Calculated properties

Calculations on monoclinic CrF5 (space group C2/c, no. 15) with r²SCAN+U+rVV10 yield a Cr 3d orbital occupancy per atom of 3.6, a VBM-referenced center of mass of the occupied Cr 3d partial DOS of -4.35 eV, a F 2p orbital occupancy per atom of 5.4 and a VBM-referenced center of mass of the occupied F 2p partial DOS of -3.02 eV.
Calculations on orthorhombic Ga5Rh6Ni (space group Immm, no. 71) with r2SCAN meta-GGA yield a Ni 3d orbital occupancy per atom of 8.7, an occupied Ni 3d band center relative to the Fermi level of -2.24 eV, a Rh 4d orbital occupancy per atom of 8.4, an occupied Rh 4d band center relative to the Fermi level of -2.97 eV, a Ga 4s orbital occupancy per atom of 1.0 and an occupied Ga 4s band center relative to the Fermi level of -8.00 eV.
With r2SCAN meta-GGA, we obtain for tetragonal BiGa3Pt4Ba2 (space group P-4m2, no. 115) a Ba 5p orbital occupancy per atom of 5.9, an occupied Ba 5p band center relative to the Fermi level of -13.29 eV, a Pt 5d orbital occupancy per atom of 9.1, an occupied Pt 5d band center relative to the Fermi level of -3.15 eV, a Ga 4s orbital occupancy per atom of 1.4 and an occupied Ga 4s band center relative to the Fermi level of -6.36 eV.
Calculations on Nb4Ru5Ir4 (space group I4/m) with r2SCAN meta-GGA yield a Nb 4d orbital occupancy per atom of 4.1, an occupied Nb 4d band center relative to the Fermi level of -3.01 eV, a Ru 4d orbital occupancy per atom of 7.2, an occupied Ru 4d band center relative to the Fermi level of -2.81 eV, an Ir 5d orbital occupancy per atom of 7.9 and an occupied Ir 5d band center relative to the Fermi level of -3.39 eV.
Calculations on tetragonal Au3NiTi8 (space group P4/mmm, no. 123) with r2SCAN meta-GGA yield a Ti 3d orbital occupancy per atom of 2.9, an occupied Ti 3d band center relative to the Fermi level of -1.49 eV, a Ni 3d orbital occupancy per atom of 8.8, an occupied Ni 3d band center relative to the Fermi level of -2.60 eV, an Au 5d orbital occupancy per atom of 9.6 and an occupied Au 5d band center relative to the Fermi level of -5.38 eV.
Calculations on monoclinic PdNi3TiZrHfAs4 (space group Pm, no. 6) with r2SCAN meta-GGA yield a Hf 5d orbital occupancy per atom of 3.2, an occupied Hf 5d band center relative to the Fermi level of -3.35 eV, a Zr 4d orbital occupancy per atom of 3.2, an occupied Zr 4d band center relative to the Fermi level of -3.02 eV, a Ti 3d orbital occupancy per atom of 2.9 and an occupied Ti 3d band center relative to the Fermi level of -2.37 eV.
With r2SCAN meta-GGA, we obtain for TiNb2In (space group P4/mmm) an In 5p orbital occupancy per atom of 2.5 and an occupied In 5p band center relative to the Fermi level of -2.57 eV.
Calculations on rhombohedral Pt6RhNi2La3 (space group R-3m, no. 166) with r2SCAN meta-GGA yield a La 5d orbital occupancy per atom of 2.2, an occupied La 5d band center relative to the Fermi level of -3.23 eV, a La 4f orbital occupancy per atom of 0.2, an occupied La 4f band center relative to the Fermi level of -2.31 eV, a Ni 3d orbital occupancy per atom of 8.8 and an occupied Ni 3d band center relative to the Fermi level of -1.69 eV.
With r2SCAN meta-GGA, we obtain for Ba2Ir3SbO12 (space group C2) a Sb 5p orbital occupancy per atom of 1.0, a VBM-referenced center of mass of the occupied Sb 5p partial DOS of -5.68 eV, an O 2p orbital occupancy per atom of 4.9 and a VBM-referenced center of mass of the occupied O 2p partial DOS of -3.70 eV.
Calculations on RbMg2Cd2As3 (space group R-3m) with r²SCAN+rVV10 yield an As 4p orbital occupancy per atom of 4.8 and a VBM-referenced center of mass of the occupied As 4p partial DOS of -2.46 eV.
Calculations on Mg3InBi (space group Cmcm) with r²SCAN+rVV10 yield an In 5s orbital occupancy per atom of 1.5, an occupied In 5s band center relative to the Fermi level of -5.55 eV, an In 5p orbital occupancy per atom of 2.9, an occupied In 5p band center relative to the Fermi level of -3.00 eV, a Bi 6s orbital occupancy per atom of 1.9 and an occupied Bi 6s band center relative to the Fermi level of -11.30 eV.
Calculations on orthorhombic HgAgSBr (space group Pmma, no. 51) with r²SCAN+rVV10 yield an Ag 4d orbital occupancy per atom of 9.9, a VBM-referenced center of mass of the occupied Ag 4d partial DOS of -2.62 eV, a Hg 5d orbital occupancy per atom of 9.9, a VBM-referenced center of mass of the occupied Hg 5d partial DOS of -6.40 eV, a S 3p orbital occupancy per atom of 4.8 and a VBM-referenced center of mass of the occupied S 3p partial DOS of -3.02 eV.
With r2SCAN meta-GGA, we obtain for rhombohedral BaCa6O17P4 (space group R-3m, no. 166) a Ba 5p orbital occupancy per atom of 5.9, a VBM-referenced center of mass of the occupied Ba 5p partial DOS of -11.01 eV, a P 3p orbital occupancy per atom of 1.0, a VBM-referenced center of mass of the occupied P 3p partial DOS of -5.61 eV, an O 2p orbital occupancy per atom of 5.2 and a VBM-referenced center of mass of the occupied O 2p partial DOS of -3.18 eV.
Calculations on cubic Co2U (space group Fd-3m, no. 227) with r2SCAN meta-GGA yield a U 6d orbital occupancy per atom of 3.2, an occupied U 6d band center relative to the Fermi level of -3.30 eV, a U 5f orbital occupancy per atom of 3.0, an occupied U 5f band center relative to the Fermi level of -1.40 eV, a Co 3d orbital occupancy per atom of 7.8 and an occupied Co 3d band center relative to the Fermi level of -2.22 eV.
Calculations on triclinic U3InO10 (space group P-1, no. 2) with r²SCAN+U yield a U 5f orbital occupancy per atom of 2.5, a VBM-referenced center of mass of the occupied U 5f partial DOS of -2.69 eV, an O 2p orbital occupancy per atom of 4.5 and a VBM-referenced center of mass of the occupied O 2p partial DOS of -3.28 eV.
With r²SCAN+rVV10, we obtain for (H3O)2GeF6·2H2O (space group P21/c) a H 1s orbital occupancy per atom of 0.4, a VBM-referenced center of mass of the occupied H 1s partial DOS of -6.30 eV, a F 2p orbital occupancy per atom of 5.6 and a VBM-referenced center of mass of the occupied F 2p partial DOS of -2.04 eV.